Calculated properties

PET-MAD-S 1.6 (machine-learned potential) predicts that barium gold silver germanide (BaAuAgGe2) [I-4m2] (remark: without LO-TO splitting) has a top zone-centre optical mode of 190 1/cm.
PBEsol predicts that LaYO2Te [I4mm] (remark: without LO-TO splitting) has a top zone-centre optical mode of 466 1/cm.
SevenNet-0 (machine-learned potential) gives the Sc-Pd-In compound ScPd2In7 [I4/mmm] (remark: without LO-TO splitting) a top zone-centre optical mode of 139 1/cm.
EAM (force field) predicts that the Pt-Ni compound Pt7Ni2 [P-31m] (remark: without LO-TO splitting) has a top zone-centre optical mode of 214 1/cm.
PET-MAD-S 1.6 (machine-learned potential) gives LiSrZnF6 [P312] (remark: without LO-TO splitting) a top zone-centre optical mode of 466 1/cm.
PBEsol predicts that the Ir-Rh compound Ir2Rh7 [P-31m] (remark: without LO-TO splitting) has a top zone-centre optical mode of 234 1/cm.
MACE-MPA-0 (machine-learned potential) predicts that indium bismuth oxide (In2BiO5) [C2/c] (remark: without LO-TO splitting) has a top zone-centre optical mode of 553 1/cm.
PET-MAD-S 1.6 (machine-learned potential) predicts that Cd6SSe4Te [C2] (remark: without LO-TO splitting) has a top zone-centre optical mode of 249 1/cm.
PBEsol gives the V-Zn-Ga compound VZnGa2 [I-4m2] (remark: without LO-TO splitting) a top zone-centre optical mode of 282 1/cm.
PBEsol predicts that Sc5As4S [I4/m] (remark: without LO-TO splitting) has a top zone-centre optical mode of 275 1/cm.
PBEsol gives the Ta-V-W compound Ta2VW3 [P4/mmm] (remark: without LO-TO splitting) a top zone-centre optical mode of 301 1/cm.
PET-OMat-S (machine-learned potential) gives CoPt4 [I4/m] (remark: without LO-TO splitting) a top zone-centre optical mode of 173 1/cm.
rigid-ion Morse (force field) predicts that Ba2Sn3O8 [C2/m] (remark: without LO-TO splitting) has a top zone-centre optical mode of 739 1/cm.
PET-OMat-S (machine-learned potential) gives the Fe-Co-Ni compound FeCoNi3 [R3m] (remark: without LO-TO splitting) a top zone-centre optical mode of 290 1/cm.
PBEsol predicts that Ti4AlSiC2 [P-6m2] (remark: without LO-TO splitting) has a top zone-centre optical mode of 657 1/cm.
SevenNet-0 (machine-learned potential) gives Zr6CO2 [P-31m] (remark: without LO-TO splitting) a top zone-centre optical mode of 571 1/cm.